First-principles data

| Crystal | Symmetry | System | Method | Remark | Result |
|---|---|---|---|---|---|
| adsorbed SnF4 on hydroxylated alpha-Al2O3(0001), 15.3 bridging OH/nm² | - | undissociated, 0.73 molecules/nm² | r2SCAN+rVV10 | at best metastable, as a reacted form is lower in r2SCAN+rVV10; a bond of the surface opens | shortest Sn-O bond length between adsorbate and surface 2.15 Å; shortest O-H···F hydrogen bond length, from surface H to acceptor F 1.55 Å; maximum change in Sn–F bond length upon adsorption 0.098 Å |
| the reaction H2* → 2 H* on Mo(110) precovered with 5.3 Cl per nm² | - | 1.12 nm² cell | r2SCAN+rVV10//rev-vdW-DF2 | not checked against measurements | reaction energy E_rxn, non-interacting separate adsorbates -1.12 eV |
| the bcc Mo(110) / 7.1 C atoms per nm² / bcc W(110) junction | - | listed from the bottom up, strained by up to 0.3%, close-packed rows parallel | r²SCAN | an idealized interface; a lower structure may exist | Q_Bader/A of the C -10.7 e/nm² |
| [Zn(C4H4O5)(H2O)5] dissolved in water | - | octahedral, singlet, ligand bound by 1 carboxyl O, protonated at alcohol O; ligand, in any protonation state: L-malate | ωB97M-V/SMD//B3LYP-D4 with no outer waters | - | HOMO energy -9.827 eV; LUMO energy level (E_LUMO, potentially a diffuse state) 0.444 eV; solvation energy ΔE_solv in implicit solvent -243.0 kJ/mol; dipole magnitude 20.12 D |
| third intermediate in the aqueous cleavage of the Si-O bond of SiF2-O in the ring SiF2O(SiH2O)3 (a cluster model of SiO2) by HF2⁻ | - | 3 further explicit waters, etchant at 1 mol/L, associative path; at this point: adduct | B3LYP-D4/C-PCM | - | Si-O bond distance (bond to the leaving group) 1.946 Å |
| 4H-SiC | P63mc | defect pair of a missing Si atom and a H interstitial defect, 4H polytype, charge 0, spin 3/2, on the hexagonal site of Si, about C3v symmetry, nucleus: C with 4 Si at 1.88 to 1.89 Å, 2.91 Å from the atom with the most spin, mean of 3 alike | r2SCAN on HSE06 geometries | a state with opposed spins is lower; not HSE06's ground state | Voronoi atomic spin population ρ 0.045 electrons |
| bare Cu(111) | - | reaction AlEt3 → C6H14Al* + H* (by C-H scission; AlEt3 = triethylaluminium), 0.88 nm² cell, gas at 10 Pa | transition-state theory on rev-vdW-DF2//r2SCAN+rVV10 | this method missed its lab check on sticking probabilities; crowded by its periodic images | E_a(from adsorbed state, 250 °C) in the Arrhenius rate law 0.80 eV; lg(k/s⁻¹) for the reaction starting from the adsorbed state, 250 °C 5.6; decadic logarithm of the reverse reaction rate constant, k in s⁻¹, at 250 °C 8.1; log10 of the reactive uptake coefficient at 250 °C -3.4 |
| L12 Al3Sc | Pm-3m | Sc on Al's site | PBEsol | not checked against measurements | V_rel 11.1 Å^3; lower bound over defect orientations of the formation energy change per unit tensile biaxial strain in the (001) plane -104 meV/%; biaxial strain coefficient of the defect formation energy ((001) plane, tensile positive), highest value over all orientations -89 meV/%; rate of change of the formation energy with uniaxial-stress tensile strain along [100], lowest value over orientations -49 meV/%; maximum ∂E_form/∂ε over orientations, uniaxial tension along [100] with lateral relaxation -37 meV/% |
| Al3Nb | I4/mmm | Cu-for-Nb substitution, TiAl3 prototype, Pearson symbol tI8 | RPBE + defect scattering theory | not checked against measurements; only the initial slope, as a whole at.% may add far less; may not be converged with the cell's size | direction-averaged residual resistivity per atomic percent in the dilute limit 84.6 μΩ cm per at.% |
| amorphous InGaZnO4 | - | Ga atom (neighbours O at 1.81, 1.86 and 1.88 Å; H at 1.58 Å; nearest metal Ga at 3.17 Å; 1.58 Å from the defect) at an O vacancy holding one H (charge +1; as H on metal; the missing O was bonded to 1 In, 1 Ga and 1 Zn; nearest metals Ga at 1.8 Å, Zn at 2.1 Å, In at 2.4 Å, Zn at 3.0 Å and Ga at 3.5 Å) | LAK on r2SCAN geometries | such values missed their lab check; a learned potential made the glass; includes a lasting rearrangement of the glass | quadrupole interaction constant C_Q of the ⁷¹Ga nucleus -12.6 MHz; asymmetry parameter of the nuclear quadrupole interaction 0.64 |
| second transition state in the aqueous cleavage of the Si-O bond of Si(OSi(OH)3)2(OH)-OSi(OH)3 (a cluster model of SiO2) by HF | - | 3 further explicit waters, etchant at 1 mol/L, associative path; at this point: Si-O breaks and H transfer | ωB97M-V/SMD//B3LYP-D4 | - | Wiberg bond order (WBO) of the silicon–oxygen bond to the leaving group 0.38; central Si atomic charge (IAO) 1.93 e; IAO partial charge of the leaving oxygen atom -0.93 e |
| zinc-blende Ge0.5Si0.5 | - | Zn-for-Ge substitution | DD-RSH-CAM | may be too deep | transition level ε(0/-) measured from the VBM 0.33 eV; transition level ε(0/-) measured down from the CBM 0.68 eV; transition level ε(-/2-) measured from the VBM 0.61 eV; transition level ε(-/2-) measured down from the CBM 0.40 eV |
| gaseous WH6 | - | name: tungsten hexahydride | ωB97M-V//ωB97X-D3(BJ) | not checked against measurements | IE_v 10.84 eV; IP_ad (cation rearranges during geometry optimization) 8.60 eV; VEA 0.90 eV; adiabatic electron affinity (AEA) 1.58 eV; E(neutral) − E(anion) at the anion's equilibrium geometry 2.56 eV |
| Si (Fd-3m) doped with 0.781 at.% substitutional Te (3.9×10²⁰ cm⁻³) | - | periodic charge-neutral doping, pristine r2SCAN lattice constants | r²SCAN | the same calculation in HSE06 missed its lab check | Δm*_opt/m*_opt due to SOC (rigid-band undoped host, same electron count) 0.0 % |
| TaN | P-62m | F interstitial migration, via kick-out of N by F, at the rate-limiting saddle point for 3D diffusion, F coordinated by 4 Ta and 4 N, host N off-lattice | r²SCAN | - | net Bader charge of fluorine -0.84 e; F Bader volume 7.9 Å^3 |
| reaction SiH4* + Cl* → SiH3* + HCl* on the Ni/Si-terminated NiSi(111) surface | - | - | optB88-vdW//rev-vdW-DF2 | not checked against measurements | reaction energy E_rxn, non-interacting separate adsorbates 0.73 eV |
| single gas-phase pair of neutral N and La atoms | - | lowest electronic state found, interaction energy divided by the bare nuclear Coulomb repulsion | scalar-relativistic r2SCAN | not checked against measurements | screening function φ(0.5 Å) 0.0675; screening function φ(0.6 Å) 0.0460; screening function φ(0.7 Å) 0.0325 |
| free-standing Hf0.5Zr0.5O2 slab (parent phase: polar orthorhombic Pca21, orientation: (010), cation layers: 6) | - | polar c axis, layer-by-layer Hf/Zr ordering, 1 adsorbed NH3 per face per 27 Å² surface unit cell | r2SCAN on r2SCAN+rVV10 geometries | not checked against measurements; sensitive to the arrangement of H | abs. face-to-face vacuum-level offset 0.00 eV |
| CH3CHCH3(ads) → CH3CCH3(ads) + H(ads) on the W(110) surface | - | - | r2SCAN+rVV10//rev-vdW-DF2 | the same calculation in rev-vdW-DF2 missed its lab check | forward activation barrier from the adsorbed reactant 0.31 eV |
| non-crystalline SiO2 carrying 4.1 OH per nm² of surface | - | C atom (in a molecule with no bond to the surface; bonded to H, 2 C and Ru; one of 5 alike) of intact adsorbed RuCpEt(CO)2, coverage = 0.69/nm2 | PBEsol ΔSCF on r2SCAN+rVV10 geometries | its lab check passed, but had no case like this; one small patch, and a learned potential made the glass; the surface is metastable, as it has a lower form | C 1s BE (vs. E_vac of the adsorbate-free surface, one-point calibration to experiment) 290.28 eV |
| Ga single atom on defective free-standing 1H-MoS2 monolayer with a four-atom vacancy (1 Mo + 3 neighbouring S) cut from the upper side | - | - | r2SCAN+rVV10 | not checked against measurements; a trap on the path costs more to leave; from below, a trap on the path costs more to leave; leaving the opening costs more | penetration barrier from above, relative to the landing site 0.22 eV; bottom-to-top penetration barrier (E_b) from the as-landed adsorbed state 0.21 eV |
| Mg dopant on the Al sublattice at the (21-30)-plane 180° domain wall in wurtzite AlN | - | IDB* with kinks every 2½ cells, wall stepping by motion of these kinks, -2% biaxial strain perpendicular to the polar axis, charge state -1, one defect per 81 Å² of wall area | r2SCAN+rVV10 | not checked against measurements; a deeper place may be missing; uncorrected for its images' field, which can attract the wall | defect-to-DW binding energy (positive means attraction) 0.050 eV |
| the second transition state in the aqueous oxidation of the Si-Si bond of SiH(GeH3)(SiH3)-SiH3 (a cluster model of SiGe) by H2O2 | - | 3 further explicit waters, etchant at 1 mol/L, multistep oxidation; at this point: Si-O forms, Si-Si breaks, O-O breaks and H transfer | B3LYP-D4/C-PCM | - | Si–Si_LG distance (LG: leaving group) 2.451 Å; unsigned wavenumber of the imaginary mode 507 cm⁻¹; length of the partially formed Si-O bond 2.567 Å; angle between the incoming and leaving groups at the reaction center 43 degrees |
| the gas-phase dissociative electron attachment e⁻ + EtSH → CH2CH2SH⁻ (as loosely held pieces) + H | - | parent molecule: ethanethiol | PBE0-D3(BJ)//ωB97X-D3(BJ) | not checked against measurements | E_th (thermochemical, 0 K) 2.32 eV |
| In-Ga-Zn oxide (amorphous, 1:3:2 metal atomic ratio) | - | Ga atom (neighbours O at 1.80, 1.84 and 1.84 Å; nearest metal Ga at 3.01 Å; 1.86 Å from the defect) with the most spin in its sphere at an O vacancy (charge +1; the missing O was bonded to 1 In and 2 Ga; nearest metals Ga at 1.8 Å, Ga at 1.9 Å, In at 2.7 Å, Zn at 3.4 Å and In at 3.5 Å) | HSE06 on r2SCAN geometries | a learned potential made the glass; this form is never the stable one in HSE06 | local s spin magnetization inside the PAW sphere 0.045 electrons; l = 1 projected spin population in the atom's PAW augmentation sphere 0.076 electrons; d contribution to the atomic spin moment inside the PAW sphere 0.013 electrons |
| a Ge dangling bond (backed by two Ge and one O) near the interface of GeO2 on Ge(001) | - | 0.9 Å into the Ge from interface 1, total charge 0, reaction: Ge-H → bare Ge + H in a nearby bond | HSE06 + transition-state theory with a kT/h prefactor | one path at one site in one model; not checked against measurements | log10 of the forward rate constant (s⁻¹) from the ZPE-corrected barrier at 125 °C -11.3; log10 of the forward rate constant (s⁻¹) from the ZPE-corrected barrier at 400 °C -1.2; base-10 logarithm of the reverse rate constant (s⁻¹) including zero-point energy at 125 °C 5.2; base-10 logarithm of the reverse rate constant (s⁻¹) including zero-point energy at 400 °C 8.6 |
| the reaction CH2OH* → CH2* + OH* on Si-terminated MnP-type RhSi(011) (axes b < a < c) | - | - | RPBE//rev-vdW-DF2 | not checked against measurements | reaction energy E_rxn, non-interacting separate adsorbates -1.02 eV |
| diamond cubic Si | Fd-3m | substitutional S dopant, charge +1, spin 1/2, about C3v symmetry, nucleus: Si with 4 Si at 2.35 to 2.37 Å, 3.77 Å from the atom with the most spin, mean of 6 alike | DD-PBE0 on HSE06 geometries | the isotropic part lacks core polarization | Si-29 contact hyperfine constant -10.6 MHz; ²⁹Si dipolar hyperfine coupling T (A∥ = a_iso + 2T) -0.65 MHz |
| substitutional fluorine impurity (F_O) in an amorphous oxide of In and Ga in the atomic ratio 2:1 | - | - | HSE06 | a learned potential made the glass; not checked against measurements; some of its traps are shallow in r2SCAN, and may ionise in a larger cell | standard deviation over sites of the Fermi level at which charge states +1 and -1 have equal formation energy 0.36 eV |
| H-covered GaN(0001), with one Si atom in the nearest like top site that isn't bonded to the site | - | reaction H* + H* → H2(g) (recombinative desorption) at two neighbouring top atoms (Ga-H and Ga-H), H on 3 of every 4 surface atoms, 1.05 nm² slab cell | transition-state theory on rev-vdW-DF2//r2SCAN+rVV10 | r2SCAN+rVV10 missed its lab check on barriers; the products lie above the transition state | decadic logarithm of the kinetic constant for passing over the barrier, k in s⁻¹, at 700 °C 4.2; decadic logarithm of the kinetic constant for passing over the barrier, k in s⁻¹, at 900 °C 5.8; decadic logarithm of the kinetic constant for passing over the barrier, k in s⁻¹, at 1100 °C 7.0 |
| aqueous [Ca(HO2)(OH)(H2O)5] | - | distorted pentagonal bipyramidal, singlet, ligand bound by 1 OH, protonated at coordinated O; ligand, in any protonation state: peroxide | ωB97M-V/SMD//B3LYP-D4 with no outer waters | - | HOMO energy -9.096 eV; LUMO energy level (E_LUMO, potentially a diffuse state) 0.528 eV; solvation energy ΔE_solv in implicit solvent -228.8 kJ/mol; dipole magnitude 11.32 D |
| Hf0.5Zr0.5O2 with the monoclinic P21/c structure and 3.12% cationic substitution by Ge | - | 0 GPa, Zr16Hf15GeO64 quasirandom supercell, single configuration | r2SCAN+rVV10 | not checked against measurements | minimum pseudocubic lattice parameter 5.105 Å; length of the middle pseudocubic axis 5.180 Å; largest of the three pseudocubic cell lengths 5.297 Å |